| Formula | Space group | Case | Theory | Result |
|---|---|---|---|---|
| NbMoCu3Al3 | Pmm2, orthorhombic | uniaxially strained by -2.4% along [001] | DFT (PBEsol) | DOS within ~0.2 eV of EF 0.579 states/eV per atom |
| Ti4RuFe3 | I4/mmm | -2.25% biaxial strain in the (001) plane | DFT (r2SCAN) | V/N 12.8 A^3/atom |